## ordered YSe₀.₇₅S₀.₂₅ (space group No. 221)
DFT-r2SCAN results
bulk modulus: 88 GPa

## Ca2 In5 Mg1 (space group No. 139)
DFT-r2SCAN results
bulk modulus: 43 GPa

## LaGa3 (space group P63/mmc)
DFT-r2SCAN results
bulk modulus: 69 GPa

## Ir1 Pt5 (space group No. 65)
DFT-r2SCAN results
bulk modulus: 287 GPa

## Nb5 Pb1 Se8 (space group No. 12)
DFT-r2SCAN results
bulk modulus: 72 GPa

## Bi1 Cr1 O4 (space group No. 13)
r2SCAN+U+rVV10 results
bulk modulus: 73 GPa

## Mn1 Na6 O4 (space group No. 186)
r2SCAN+U results
bulk modulus: 58 GPa

## Ga3 Si1 Y2 (space group No. 25)
DFT-r2SCAN results
bulk modulus: 88 GPa

## Nb1 Ta4 Ti2 (space group No. 2)
DFT-r2SCAN results
bulk modulus: 168 GPa

## Rh1 Zn13 (space group No. 12)
DFT-r2SCAN results
bulk modulus: 105 GPa

## HoVB4 (space group Pbam)
DFT-r2SCAN results
bulk modulus: 219 GPa

## orthorhombic perovskite HoGaO₃
DFT-r2SCAN results
bulk modulus: 206 GPa

## As1 Sb2 Se2 (space group No. 12)
r2SCAN+rVV10 results
bulk modulus: 32 GPa

## ordered TiGe₀.₅Si₁.₅ (space group No. 59)
DFT-r2SCAN results
bulk modulus: 130 GPa

## LaPd4CuGa2 (space group R-3m)
DFT-r2SCAN results
bulk modulus: 116 GPa

## F7 La1 Rh1 (space group No. 14)
DFT-r2SCAN results
bulk modulus: 39 GPa